DFT results

With DFT-HSE06, we obtain for the point defect V(Si) in 4H-SiC in #186 (minimum-energy configuration at every charge state) (remark: the spin is unsure; not checked against measurements) a P_min (q = 0), lowest principal value of the elastic dipole tensor Pij (P > 0 for expansion) of 3.5 eV, an intermediate eigenvalue of the elastic dipole tensor in charge state 0 (positive for lattice expansion) of 5.7 eV and a P1 in the 0 charge state (elastic dipole principal values ordered P1 ≥ P2 ≥ P3, positive for dilatation of the crystal) of 6.6 eV.
With DD-r²SCAN, we obtain for the point defect Y(Si) in diamond cubic Si in #227 (minimum-energy configuration at every charge state) an algebraically smallest eigenvalue of Pij, the elastic dipole tensor, in the -1 charge state with EF at the valence-band edge (positive if the crystal expands) of 4.6 eV, a middle eigenvalue of the elastic dipole tensor, charge state -1, EF at the valence band maximum (positive for lattice expansion) of 6.7 eV and a maximum eigenvalue of the elastic dipole tensor Pij for q = -1 and EF = E_VBM (positive = expansive) of 6.7 eV.
With DFT-HSE06, we obtain for the V(N)–V(Ga) pair in hexagonal GaN (minimum-energy configuration at every charge state) (remark: not checked against measurements) a P_min (q = 0), lowest principal value of the elastic dipole tensor Pij (P > 0 for expansion) of 8.0 eV, an intermediate eigenvalue of the elastic dipole tensor in charge state 0 (positive for lattice expansion) of 10.9 eV and a P1 in the 0 charge state (elastic dipole principal values ordered P1 ≥ P2 ≥ P3, positive for dilatation of the crystal) of 12.0 eV.
Calculations on the point defect Co(In) in bixbyite In2O3 (minimum-energy configuration at every charge state) with DFT-HSE06 (remark: the supercell may bias an open shell's anisotropy; not checked against measurements) yield an algebraically smallest eigenvalue of Pij, the elastic dipole tensor, in the +1 charge state with EF at the valence-band edge (positive if the crystal expands) of -14.1 eV, a middle eigenvalue of the elastic dipole tensor, charge state +1, EF at the valence band maximum (positive for lattice expansion) of -14.1 eV and a maximum eigenvalue of the elastic dipole tensor Pij for q = +1 and EF = E_VBM (positive = expansive) of -10.2 eV.